DFT results

| Formula | Symmetry | Functional | Remark | Formation energy [eV atom⁻¹] |
|---|---|---|---|---|
| W2TiTe6 | P-6m2 | PET-OMat-S (machine-learned potential) | doubtful: it includes the strain energy of another functional's geometry | -0.24 |
| PbCuLa3S7 | P63 | r²SCAN+SOC | doubtful: it includes the strain energy of another functional's geometry | -1.70 |
| GdTaO4 | P2/c | HSE | doubtful: it includes the strain energy of another functional's geometry | -3.38 |
| ordered AgIn0.5Al0.5S0.5Se1.5 | P1 | r²SCAN | - | -0.66 |